Calculated properties

[r²SCAN+rVV10] Pt4Lu3 (space group R-3): bulk modulus = 141 GPa
[PBEsol] ZnY3N (space group Pm-3m): bulk modulus = 89 GPa
[r²SCAN+U] RuCr7Nd8O24 (space group P-1): bulk modulus = 194 GPa
[r²SCAN] Ni4Ta3 (space group I4/mmm): bulk modulus = 231 GPa